First-principles data

DFT (PBE) run on manganese phosphorus trisulfide, isolated sheet, +0.75% biaxial strain in its plane finished: magnetization M = 1.00 Bohr magnetons per atom
DFT (PBEsol) run on Mn4HgPb (P-6m2, hexagonal), +2.4% biaxial strain in the (10-10) plane, other dimensions held finished: magnetization M = 0.03 Bohr magnetons per atom
DFT (PBEsol) run on VNiP (F-43m) finished: magnetization M = 0.58 Bohr magnetons per atom
DFT (PBE) run on La2TiMnS6 (Fm-3m) finished: magnetization M = 0.27 Bohr magnetons per atom